First-principles data

Within r2SCAN, Ga7Co4Cr2 (R-3m) is found to have a V/N of 13.1 Å³/atom.

Bi3LaSr3 (P213) was studied in HSE06, where its computed electronic band gap equals 1.11 eV.

Within a learned potential, in random cells that it relaxed and DFT didn't, Ti4CsGe2Si2Te4 (Cmm2) (pair: Ge Si) is found to have a MLIP ordering energy (MLIP-relaxed cells, no DFT relaxation) of -1 meV/atom.

Within r²SCANh, 27R-carborundum (R3m) is found to have a net magnetic moment μ of 0.00 μ_B/atom.